Calculated properties

According to r²SCAN + SOC, InVO$_2$(SeO$_3$)$_2$ [Pm, No. 6] has a SOC-induced valence-band spin splitting of 0.00 meV and a conduction band spin-splitting energy of 0.00 meV. According to r²SCAN, Y$_3$Ir$_2$Zn$_9$ [Immm, No. 71] has a volume per atom of 17.2 A^3/atom. At the r²SCAN level, Ba$_2$LuCu$_3$O$_7$ [Pmmm, No. 47] shows an intraband plasma frequency of 2.20 eV, a v$_F$,rms of 3.54 ×10⁵ m/s, a ρ$_{0λ}$ product of 38.3 ×10⁻¹⁶ Ω m², a smallest intraband plasma frequency of 0.63 eV, a max. plasma freq. of 3.27 eV and a ρ × λ (best axis) of 18.5 ×10⁻¹⁶ Ω m². At the r²SCAN level, Sr$_2$FeO$_3$S [P4/nmm, No. 129] shows a real part of the dielectric function at 633 nm of 3.8 and an Im(ε) at 633 nm of 7.5. At the r²SCAN level, Ba2Pd(AsO4)2 [C2/m] shows an absolute value of the nuclear quadrupole coupling constant of arsenic of 40.3 MHz and an As NQR frequency ν$_{NQR}$ (highest line) of 22.7 MHz. At the r²SCAN level, PtAu$_2$Sn$_3$ [R$\bar{3}$c, No. 167] shows a DOS at the Fermi level of 0.34 per eV per atom. At the r²SCAN level, TiTa [P4/mmm, No. 123] shows a DOS at the Fermi level of 1.43 per eV per atom. According to HSE, Cu$_5$Mn$_2$O$_{10}$ [P$\bar{1}$, No. 2] has a computed band gap of 2.79 eV. At the r²SCAN level, Nb$_5$Al$_2$Sb [I4/mcm, No. 140] shows an imaginary part of the interband dielectric function at 0.5 eV of 73, an imaginary part of the interband dielectric function at 0.75 eV of 52, an imaginary part of the interband dielectric function at 1 eV of 39, an imaginary part of the interband dielectric function at 1.25 eV of 29, an imaginary part of the interband dielectric function at 1.5 eV of 24 and an imaginary part of the interband dielectric function at 2 eV of 21. At the r²SCAN level, PbO$_2$ [I4/m, No. 87] shows an average QTAIM charge of Pb of 2.15 e and an average QTAIM charge of O of -1.07 e. At the r²SCAN + SOC level, KTcF$_6$ [Fm$\bar{3}$m, No. 225] shows a magnetocrystalline anisotropy coefficient of -5.35 MJ/m³, a magnetocrystalline energy of -6.1 meV per magnetic atom and a spin magnetisation of 0.13 T. At the r²SCAN level, LaIr$_2$GaSi [I4mm, No. 107] shows an absorption cross section per unit volume of a small sphere in water from 400 to 700 nm of 15 μm²/μm³ and an absorption cross section per unit volume of a small sphere in water from 700 to 1350 nm of 7.2 μm²/μm³. According to r²SCAN+U, RbCeF$_4$ [Pnma, No. 62] has a VB1–VB2 splitting in the spin channel of the VBM of 0.00 eV. According to r²SCAN, monoclinic Y3GaOS [P2_1/m] has a C$_{44}$ of 38.3 GPa, a C$_{55}$ of 34.8 GPa, a C$_{66}$ of 68.5 GPa, a C$_{15}$ of -3.5 GPa, a C$_{25}$ of -5.2 GPa and a C$_{35}$ of -11.4 GPa. According to r²SCAN, RhIn$_4$ [P4/mmm, No. 123] has a bare Drude plasma energy of 6.26 eV, a minimum unscreened plasma energy over polarizations of 6.12 eV, a lowest plasmon frequency of 11.91 eV, a plasmonic figure of merit −ε′/ε″ at 633 nm of 0.55, a solar absorptance of an opaque sample of 32 % and a VLT (10 nm film) of 27 %. According to r²SCAN, Ru$_3$Al$_2$Si$_3$ [P$\bar{1}$, No. 2] has a G of 120 GPa, an elastic modulus of 299 GPa, a Poisson's ratio (μ) of 0.25, a crystal density of 6.58 g cm⁻³, a bulk modulus of 198 GPa and an A$_U$ of 0.11.